cubic (zinc-blende) ZnS(110) with H2S adsorbed two-thirds molecularly and one-third dissociatively as SH and H, at one molecule per surface Zn site, band of the wag of SH2 bonded to Zn (mixed with the bend of SH bonded to Zn; rock of SH2 bonded to Zn; the higher in wavenumber of 2 such; one mode per cell), cell area 1.2 nm² by DFT (PBEsol) → harmonic wavenumber 650 cm-1
splitting of the silicon–hydrogen bond of Si(GeH3)2F–H (a cluster mimicking SiGe) by solvent water, associative reaction in pure water with 3 more waters included explicitly by r2SCAN-D4/SMD//B3LYP-D4 (remark: this method missed its lab check) → Gibbs energy of the reactant complex relative to the separated reactants (25 °C) 18.4 kJ/mol, Gibbs energy of the intermediate relative to the separated reactants (adduct, 25 °C) 59.2 kJ/mol, Gibbs energy of the second transition state relative to the separated reactants (Si-H breaks and H transfer, 25 °C) 56.1 kJ/mol, Gibbs energy of the product complex relative to the separated reactants (25 °C) -70.0 kJ/mol
ZrO2 [P42/nmc], Sr on Zr's site by r2SCAN meta-GGA → distance from the Sr atom to its nearest neighbour, O (charge 0) 2.35 Å, displacement of the Sr atom from the lattice site (charge 0) 0.09 Å
aluminum nitride [P63mc, no. 186], IDB* configuration of the (11-20) inversion domain boundary, periodic images 30 Å apart by TASK on r2SCAN geometries (remark: not checked against measurements) → calculated band gap narrowing 0.099 eV, valence band edge relative to the perfect crystal's 0.094 eV, conduction band edge relative to the perfect crystal's -0.005 eV
HexSH adsorbed on amorphous Al2O3 with 7.2 OH per nm², non-dissociative adsorption, θ = 0.45 nm⁻² by r2SCAN+rVV10 (remark: one small patch, and a learned potential made the glass; the surface is metastable, as it has a lower form) → shortest bond from adsorbate S to surface Al 2.57 Å
H_fcc/Ru(0001) at θ_H = 1, O atom (bonded to 3 Ru of the surface; accepting an H bond from O) of reacted O3 (split into H2O2 (with H2 from the slab, on Ru) and O (on Ru)), surface coverage 0.99 nm⁻² by PBEsol ΔSCF on r2SCAN+rVV10 geometries (remark: other products may be lower) → core-level O 1s binding energy (from the Fermi level, calibrated to one measured line) 530.20 eV
reduced-density amorphous InGaZnO4 (ρ = 5.53 g cm⁻³), O atom (bonded to 3 In; 3.61 Å from the defect) at interstitial H (charge -1; as a hydroxyl; nearest metals Ga at 2.4 Å, Zn at 2.5 Å, Zn at 2.5 Å, Zn at 2.9 Å and Ga at 3.1 Å) by HSE06 on r2SCAN geometries (remark: such values missed their lab check; a learned potential made the glass; it may ionize in a larger cell; metals trap two of the electrons, and in HSE06 such forms are almost never as stable as charge +1; includes a lasting rearrangement of the glass) → quadrupole coupling C_Q of ¹⁷O 3.66 MHz
an isolated pair of neutral Al and Te atoms, lowest electronic state found, relative to the separate atoms by scalar-relativistic LDA (remark: not checked against measurements) → interaction energy (0.2 Å apart) 11767.5 eV, interaction energy (0.25 Å apart) 7256.6 eV, interaction energy (0.3 Å apart) 4833.3 eV, interaction energy (0.35 Å apart) 3359.2 eV, interaction energy (0.4 Å apart) 2370.4 eV, interaction energy (0.45 Å apart) 1712.8 eV
beta-silicon nitride, tantalum substitutional on silicon, charge 0, spin 1/2, about Cs symmetry, nucleus: N with 2 Si at 1.69 to 1.71 Å and 1 Ta at 1.94 Å, 1.94 Å from the atom with the most spin, mean of 2 alike by HSE06 hybrid DFT → isotropic ¹⁴N hyperfine coupling a -1.78 MHz, axial ¹⁴N hyperfine coupling b (A∥ = a + 2b) 1.13 MHz, quadrupole coupling eQVzz/h of ¹⁴N 1.11 MHz, field-gradient asymmetry η 0.17, net spin on the atom (in its Voronoi cell) 0.038 electrons, net s spin on the atom (in its PAW sphere) -0.001 electrons
the gas-phase reaction WOBr4 → WBr4 + O by a collision-limit estimate on PBE0-D3(BJ) (remark: not checked against measurements) → log10 of an upper bound on the high-pressure rate constant in s⁻¹ (200 °C) -43.4, log10 of an upper bound on the high-pressure rate constant in s⁻¹ (300 °C) -32.9, log10 of an upper bound on the high-pressure rate constant in s⁻¹ (400 °C) -25.5
BCl3 adsorbed on bare W(110), coverage 0.88 per nm², reacted: split into BCl (on W) and 2 × Cl (on W), 2 B-Cl bonds opened by r2SCAN+rVV10 (remark: this method missed its lab check; other products may be lower) → reactive adsorption energy from the gas (negative if exothermic) -4.75 eV
α-cristobalite SiO2(101) with 4.9 single silanols per nm², etch step (*O)3Si(CH3) + HF(g) + H2O(g) → (*O)2SiF(CH3) + *OH + H2O(g) (HF breaking the Si-O back bond, with H2O as the proton's relay), 1.63 nm² cell by HSE06-D3(BJ)//r2SCAN+rVV10 with a ωB97M-V cluster correction (remark: not checked against measurements; a better way to the gas may need less) → desorption energy of the gaseous product 0.41 eV
CH2CO(a) → CH2(a) + CO(a) on the platinum (111) surface by harmonic transition-state theory on r2SCAN+rVV10//rev-vdW-DF2 (remark: the same calculation in rev-vdW-DF2 missed its lab check on barriers) → log10 of the forward rate constant in s⁻¹ (200 °C) 3.9, log10 of the forward rate constant in s⁻¹ (300 °C) 5.6, log10 of the forward rate constant in s⁻¹ (400 °C) 6.9, log10 of the backward rate constant in s⁻¹ (300 °C, per site at unit coverages) 0.2, log10 of the reaction probability per collision from the gas (300 °C) 0.0
monoclinic gallium oxide, mercury substitutional on gallium, lowest-energy configuration for each charge state by DD-r2SCAN (remark: not checked against measurements) → lowest principal value of the elastic dipole (positive if it expands the crystal) (charge -1, Fermi level at the valence band top) 14.1 eV, middle principal value of the elastic dipole (positive if it expands the crystal) (charge -1, Fermi level at the valence band top) 15.8 eV, highest principal value of the elastic dipole (positive if it expands the crystal) (charge -1, Fermi level at the valence band top) 20.6 eV
polar orthorhombic Hf0.5Zr0.5O2 with both Sn substitution (6.25% of cation sites) and uncompensated O-site vacancies (3.12% of O sites), fully relaxed at zero stress, one Hf15Zr15Sn2O62 special quasirandom structure, uniform switching path that exchanges the polar and spacer layers by DFT (PBEsol) (remark: not checked against measurements) → switching barrier 64.1 meV per formula unit, energy of the reversed state relative to the start, with the dopants left in place 42.0 meV per formula unit, spontaneous polarization (half the charge switched along c) 49.2 μC/cm²
inward diffusion of C at the stepped Mo(321) surface, 1.8 C atoms/nm², from its most stable site up to 2.15 Å deep to that 2.15 to 4.3 Å deep by rev-vdW-DF2 → overall barrier (without zero-point energy) 1.99 eV, zero-point correction to the barrier -0.03 eV, rate prefactor (300 °C) 8.7e+12 s⁻¹
SiBr3N(CH3)2 adsorbed on C49 TiSi2(021) with Si termination (a < c < b setting) by optB88-vdW//rev-vdW-DF2 (remark: the same calculation in rev-vdW-DF2 missed its lab check) → adsorption energy (negative if bound) -0.88 eV, formation energy (against CH4(g), NH3(g), SiH4(g), HBr(g) and H2(g)) -1.95 eV
NH2N* on Rh(111) by optB88-vdW//rev-vdW-DF2 (remark: the same calculation in rev-vdW-DF2 missed its lab check) → formation energy (against NH3(g) and H2(g)) 0.93 eV
monoclinic HfO2(-111) with hydroxyl coverages of 2.3 OH/nm² (terminal) and 2.3 OH/nm² (bridging), reaction O-H* + Ta(NtBu)(NEt2)3 → O-Ta(NtBu)(NEt2)2* + HNEt2 (first ligand exchange), 1.31 nm² surface cell by RPBE//r2SCAN+rVV10 (remark: not checked against measurements) → adsorption energy before reaction (negative if bound) 1.64 eV, reaction energy (from the separated reactants to the separated products) 0.56 eV, reaction energy (from the separated reactants to the separated products, at the best site found) 0.32 eV, reaction energy (from the separated reactants to the adsorbed products, before desorption) 1.13 eV, desorption energy of the gaseous product -0.57 eV
S substituted for Si at the (211) twin boundary of C11b-type MoSi2, Si-site substitution, d = 2.5 Å from the GB plane, GB area per solute 0.85 nm² by r2SCAN meta-GGA (remark: not checked against measurements) → segregation energy from a substitutional site in bulk MoSi2 (negative if bound) -0.37 eV
diamond cubic Si [Fd-3m], Be on Si's site, charge -1, spin 1/2, about C3v symmetry, nucleus: Si with 4 Si at 2.36 to 2.37 Å, 3.93 Å from the atom with the most spin, mean of 3 alike by HSE06 hybrid DFT (remark: probably depends on the cell's size; the isotropic part lacks core polarization) → principal ²⁹Si hyperfine value (smallest in size) -3.48 MHz, principal ²⁹Si hyperfine value (middle in size) -3.72 MHz, principal ²⁹Si hyperfine value (largest in size) -16.6 MHz
near-interface Si vacancy in HfO2/Si(001), 4-fold Si-coordinated site in Si, 3.1 Å away from interface 1, where the upper Si(001) face meets HfO2 by HISS (remark: one site in one model; a metastable level in HSE06; the same calculation in HSE06 missed its lab check) → transition level above valence band of Si (-1/-2) 1.34 eV
gas-phase reaction Al(CH3CH(CH2)CH3)2(CH3) → Al(CH3CH(CH2)CH3)(CH3)2 + CH3CHCH2 by r2SCAN-D4//PBE0-D3(BJ) (remark: not checked against measurements) → reaction enthalpy at 298 K 77.9 kJ/mol
gaseous GeHBr, name: bromogermylene by PBE0-D3(BJ)//ωB97X-D3(BJ) (remark: not checked against measurements) → adiabatic ionization energy 9.10 eV, vertical electron affinity 1.26 eV, adiabatic electron affinity 1.44 eV, anion vertical detachment energy 1.55 eV
adsorbed CH3CH(CH)CH3 on Al/Co-terminated CoAl(110) by r2SCAN+rVV10//rev-vdW-DF2 (remark: the same calculation in rev-vdW-DF2 missed its lab check; some starts fell apart, so it may be short-lived; the slab's lower magnetic state isn't used) → formation energy (against CH4(g) and H2(g)) 2.37 eV
substrate-free Hf0.5Zr0.5O2 film 8 cation layers thick, cut parallel to the (001) plane of the monoclinic P21/c crystal, alternating Hf/Zr planes, optimized in-plane lattice constants, areas from the as-cut cell, no adsorbates by r2SCAN+rVV10 (remark: not checked against measurements) → mean cation Bader charge in cation layer 1 (counted from the face with the higher vacuum level) 2.60 e, mean cation Bader charge in cation layer 2 (counted from the face with the higher vacuum level) 2.66 e, mean cation Bader charge in cation layer 3 (counted from the face with the higher vacuum level) 2.66 e, mean cation Bader charge in cation layer 4 (counted from the face with the higher vacuum level) 2.66 e, mean cation Bader charge in cation layer 5 (counted from the face with the higher vacuum level) 2.66 e, mean cation Bader charge in cation layer 6 (counted from the face with the higher vacuum level) 2.66 e
LiPtGa2 [Fm-3m], r2SCAN structure by HSE06 + Boltzmann transport with a constant mean free path (remark: the same calculation in r2SCAN missed its lab check) → ordinary weak-field Hall coefficient at 295 K (negative if electron-like) 2.44 ×10⁻¹⁰ m³/C
gas-phase dissociative ionization e⁻ + GaH3(PMe3) → GaH3 + PMe3⁺ + 2 e⁻ by B2GP-PLYP-D3(BJ)//ωB97X-D3(BJ) (remark: not checked against measurements) → thermochemical threshold energy at 0 K 8.75 eV
ordered Ge0.25Si0.75 [P-4m2, no. 115], hydrogen substitutional on germanium, ordered alloy by DD-RSH-CAM (remark: this charge state isn't settled) → distance from the H atom to its nearest neighbour, Si (charge +1) 1.47 Å, displacement of the H atom from the lattice site (charge +1) 1.02 Å
gaseous Ir(EtCp), name: (ethylcyclopentadienyl)iridium by ωB97M-V//ωB97X-D3(BJ) → Ir 6s share of the extra electron's orbital in the relaxed anion 69 %, Ir 5d share of the extra electron's orbital in the relaxed anion 7 %, C 2p share of the extra electron's orbital in the relaxed anion 7 %, share of the extra electron's orbital in the relaxed anion that lies outside the free atoms' occupied shells 16 %, root-mean-square radius of the extra electron's orbital in the relaxed anion 2.1 Å
pair of neutral Nb and Bi atoms in vacuum, head-on impact, CM-frame energies, lowest electronic state obtained by scalar-relativistic Hartree-Fock (remark: not checked against measurements) → distance of closest approach (at 1000 eV) 0.749 Å, distance of closest approach (at 3000 eV) 0.544 Å
bare Au(111) surface, ordered monolayer of the thiol C11H24S (R-SH → RS* + ½ H2, R = undecyl), molecular coverage 5.49 nm⁻², 2 per periodic cell by rev-vdW-DF2 (remark: without the metal adatoms that real thiolates bind; without the herringbone reconstruction) → number of gauche bonds in the tails 0 per cell, mean number of bonds to the surface 2 per molecule, mean bond length from the molecule's S to the surface's Au 2.52 Å